{"compound": "CaFeP2O7", "space_group": "P-1", "method": "r²SCAN+U", "root-mean-square displacement of calcium atoms along a at 298 K [Å]": 0.090, "root mean square displacement (RMSD) of Ca along the crystallographic b axis at 298 K [Å]": 0.115, "rms displacement of Ca along c at 298 K [Å]": 0.141, "root-mean-square displacement of iron atoms along a at 298 K [Å]": 0.084, "root mean square displacement (RMSD) of Fe along the crystallographic b axis at 298 K [Å]": 0.083, "rms displacement of Fe along c at 298 K [Å]": 0.083}
{"compound": "CIPS (CuInP2S6)", "space_group": "Cc", "system": "holes", "method": "r²SCAN+SOC", "absolute Seebeck coefficient S(T = 900 K) at doping level N = 1e+18 cm⁻³ [uV/K]": 774, "absolute Seebeck coefficient S(T = 900 K) at doping level N = 1e+19 cm⁻³ [uV/K]": 576, "absolute Seebeck coefficient S(T = 900 K) at doping level N = 1e+20 cm⁻³ [uV/K]": 378, "absolute Seebeck coefficient S(T = 900 K) at doping level N = 1e+21 cm⁻³ [uV/K]": 184}
{"compound": "KAgTe", "space_group": "P63/mmc", "method": "r²SCAN+rVV10", "remark": "without LO-TO splitting", "maximum zone-center phonon frequency (no LO-TO splitting) [cm^-1]": 148}
{"compound": "Ca2Ga2SiO6(OH)2", "space_group": "I-42m", "system": "electrons", "method": "HSE06+SOC", "absolute Seebeck coefficient S(T = 900 K) at doping level N = 1e+18 cm⁻³ [uV/K]": -536, "absolute Seebeck coefficient S(T = 900 K) at doping level N = 1e+19 cm⁻³ [uV/K]": -339, "absolute Seebeck coefficient S(T = 900 K) at doping level N = 1e+20 cm⁻³ [uV/K]": -157}
{"compound": "tetragonal CaLa2Se4", "space_group": "I-42d", "method": "r²SCAN+rVV10 and r²SCAN", "maximum longitudinal piezoelectric stress coefficient [C m⁻²]": 0.35, "effective d_33 along the optimum direction [pC/N]": 6.3, "maximum shear piezoelectric charge constant [pC/N]": 12.0, "hydrostatic piezoelectric strain coefficient (magnitude) [pC/N]": 0.0, "longitudinal piezoelectric g constant maximised over direction [mV m/N]": 35.0, "highest thickness coupling coefficient k_t² [%]": 0.7}
{"compound": "ZnGaAlTe3Se", "space_group": "P1", "system": "electrons", "method": "r²SCAN+SOC", "peak thermoelectric power factor per relaxation time at 300 K [×10¹⁰ W/(m K² s)]": 5.3, "peak thermoelectric power factor per relaxation time at 600 K [×10¹⁰ W/(m K² s)]": 19, "peak thermoelectric power factor per relaxation time at 900 K [×10¹⁰ W/(m K² s)]": 36}
{"compound": "anti-Ruddlesden-Popper Ba4Sb2O", "space_group": "I4/mmm", "method": "HSE06+SOC", "intrinsic thermopower at 600 K with a scattering rate proportional to the density of states [uV/K]": -461, "intrinsic thermopower at 900 K with a scattering rate proportional to the density of states [uV/K]": -364}
{"compound": "RuP3O9", "space_group": "P-1", "method": "r²SCAN and HSE06", "static dielectric constant κ": 4.8}